DFT results

- a-In-Ga-O (cation ratio In:Ga = 2:1), O atom (bonded to 3 In and 1 Ga at 2.07 to 2.20 Å), pristine, quenched model 4: LAK on r²SCAN geometries (remark: such values missed their lab check; a learned potential made the glass) ¹⁷O QCC (C_Q) -1.60 MHz
- Si/Ti-terminated TiSi(210) with one Ti atom 0.8 Å below the surface replaced by Mo, a > c > b: rev-vdW-DF2 (remark: this method missed its lab check on pure metals) substitution energy E_sub (Mo on the Ti site, elemental solid reference states) 0.75 eV, seg. energy (ref. like site at depth 5.1 Å, negative favors this site) -0.20 eV
- amorphous In₃GaZn₂O₈ capped with amorphous Al₂O₃, In atom (bonded to 4 O at 2.09 to 2.15 Å and 1 F at 2.24 Å; bonded to the added F; 0.7 Å into the amorphous Al2O3 from the interface) at an O vacancy with added F (charge +1; 1.2 Å into the amorphous In3GaZn2O8 from the interface) in a stack: DFT-HSE06 (remark: one small model of the interface) net charge on In from ground-state IAO population analysis 1.35 e
- BAs (F-43m) with Si on 6.25% of the B sites (2.3×10²¹ cm⁻³), periodic array of neutral dopants, at the undoped r2SCAN lattice, no spin-orbit coupling: HSE06 on r²SCAN geometries (remark: not checked against measurements) Fermi energy above the conduction band edge for jellium doping of the pure host to the same electron density 0.459 eV
- α-cristobalite SiO₂(101) with a single-silanol density of 4.9 nm⁻², band of the C-O stretch of O bonded to C and Hf (mixed with the rock of CH3 bonded to C; the higher in wavenumber of 2 such; one mode per cell) at the reacting site after the step O-H* + Hf(OiPr)4 → O-Hf(OiPr)3* + iPrOH, 1.6 nm² supercell: r²SCAN+rVV10 (remark: not checked against measurements; the product may have lower forms) infrared band strength per cell for out-of-plane polarisation 9.4 km/mol
- polar o-phase (Pca21) Hf₀.₅Zr₀.₅O₂ (001) film with 6 layers of metal ions and vacuum on both sides, polar axis c, Hf and Zr in alternate planes, with 1 × (O added as a peroxide) on each face per 26 Å² cell, faces named by its polarization as cut: one-shot HSE06 on r²SCAN+rVV10 orbitals and geometries (remark: not checked against measurements; the film left that phase as it relaxed, and what it became depends on the search; rough, as the bare film leaves this phase) reaction energy per O added to the bare film as a peroxide from O₂ (negative if favourable) 0.311 eV
- titanium trialuminide [I4/mmm, No. 139], D0₂₂-type, tensile strain along [100] with all other stress components relaxed: RPBE (remark: the same calculation in r2SCAN missed its lab check) ideal tensile strength (first maximum of the true stress) 16.0 GPa
- the reaction H2* → 2 H* on Ru/Si-terminated CsCl-type RuSi(110) precovered with 8.2 Cl per nm², 0.97 nm² cell: optB88-vdW//rev-vdW-DF2 (remark: the same calculation in rev-vdW-DF2 missed its lab check on clean surfaces' barriers; the layer rearranges into a higher form than its reference, and a lower one may exist; the layer has a lower arrangement that the search missed; the surface itself rearranges; the search may have missed a lower arrangement of the layer) Ea from the adsorbed reactant 0.89 eV
- clean Al(111), ordered monolayer of the carboxylic acid C3H6O2 (R-COOH → RCOO* + ½ H2, R = ethyl), 4.84 molecules per square nanometre, with 1 in the computational cell: rev-vdW-DF2 (remark: not checked against measurements) substrate work function before coating 4.29 eV
- a-In-Zn-O (cation ratio In:Zn = 1:2), O atom (bonded to 2 In and 2 Zn; 3.20 Å from the defect) at an O vacancy (charge +2; the missing O was bonded to 2 In and 1 Zn; nearest metals In at 2.1 Å, Zn at 2.2 Å, In at 2.3 Å, Zn at 2.6 Å and Zn at 3.2 Å): DFT-r2SCAN (remark: not checked against measurements; a learned potential made the glass; without the cell's charged background, about 0.2 eV higher per unit of positive charge; with the core hole its sign may differ) initial-state O 1s core-level shift (CLS) from the mean O binding energy in the defect-free film -0.06 eV, O 1s BE shift (initial state only, same atom, defective minus pristine) 0.40 eV
- the reaction MoOCl4* → MoOCl3* + Cl* on Si-terminated tetragonal MoSi2(112) precovered with 5.6 I per nm², 1.24 nm² cell: harmonic transition-state theory on r²SCAN+rVV10//rev-vdW-DF2 (remark: the same calculation in rev-vdW-DF2 missed its lab check on clean surfaces' barriers; the surface itself rearranges; the layer rearranges into a higher form than its reference, and a lower one may exist; the search may have missed a lower arrangement of the layer; may be too fast, as any rise to the separated fragments isn't counted) log10 k_fwd (s⁻¹) at 200 °C 11.4, log10 k_fwd (s⁻¹) at 300 °C 11.6, log10 k_fwd (s⁻¹) at 400 °C 11.8
- bare (10-10) facet of hexagonal wurtzite ZnO, surface Zn atom (bonded to 3 O, and to N of the adsorbate; 0.1 Å above the adsorbate-free surface's top heavy atom; one of 2 alike) beside the adsorbed product of the step ZrCp(NMe2)3 → Zr(C5H5)(NMe2)2* + NMe2*, 0.75 nm⁻² coverage: PBEsol ΔSCF on r²SCAN+rVV10 geometries (remark: its lab check passed, but had no case like this; the product may have lower forms) Zn 2p3/2 relative binding energy (substrate line set to zero) -0.16 eV